Computed values

Within rev-vdW-DF2, trigonal ordered Hf0.8Ti0.2SeTe (space group P3m1) (-0.75% uniaxial strain along [1-100]) is found to have an electronic density of states near the Fermi level (within about 0.4 eV) of 0.331 states/eV per atom, a strain-induced change in total energy of 0.478 meV atom⁻¹ and a uniaxial normal stress (compression negative) of -0.661 GPa.
Within LDA, trigonal ordered Ga1.5Al1.5N2P (space group P3m1) is found to have an electronic density of states near the Fermi level (within about 0.4 eV) of 0.062 states/eV per atom.
Within r²SCAN, tetragonal Co11NiRu2Zn2 (space group I4/mmm) is found to have an electronic density of states near the Fermi level (within about 0.4 eV) of 0.854 states/eV per atom, a spin polarisation near the Fermi level of -49.46 % and a largest on-site spin moment of 1.899 μ_B.
Ba2NiO3F (space group P4/nmm) was studied in GGA-PBEsol, where its electronic density of states near the Fermi level (within about 0.4 eV) equals 0.436 states/eV per atom, its spin polarisation near the Fermi level equals 9.92 %, its GH equals 43.19 GPa, its Hill-averaged Young's modulus equals 112.9 GPa, its C11 equals 164.6 GPa and its C12 equals 86.44 GPa.
tetragonal IrO4Ti (space group P-421m) was studied in BEEF-vdW, where its electronic density of states near the Fermi level (within about 0.4 eV) equals 0.376 states/eV per atom.
Within vdW-DF-cx, monoclinic Ir10NbZr (space group C2/m) is found to have an electronic density of states near the Fermi level (within about 0.4 eV) of 0.773 states/eV per atom.
trigonal GaIn2N3Sc9 (space group P-3m1) was studied in r²SCAN, where its electronic density of states near the Fermi level (within about 0.4 eV) equals 0.449 states/eV per atom.
Within r²SCAN, orthorhombic Ca2InIrPd (space group Pmmm) (remark: doubtful: the average over energy may be far from the value at the Fermi level itself, and can even change the other way) is found to have an electronic density of states near the Fermi level (within about 0.4 eV) of 0.423 states/eV per atom.